Calculated properties

crystal, symmetry, system, functional, surface energy [J/m2]
W6C5(110) surface, No. 12, 8.7 Å slab, PBEsol, 2.42